DFT results

According to PBE+D3(BJ), monoclinic Na<sub>2</sub>H<sub>3</sub>CO<sub>4</sub>F [P2<sub>1</sub>/m] (+2% (010) biaxial strain, out-of-plane dimension fixed) (remark: doubtful) has a directionally averaged hole effective mass (harmonic mean) of 6.366 mₑ.
At the MACE-MPA-0 (machine-learned potential) level, orthorhombic ordered Hf<sub>0.25</sub>Zr<sub>0.25</sub>Ti<sub>0.5</sub>N [Pmm2] shows a cell volume per atom of 11 Å³ per atom.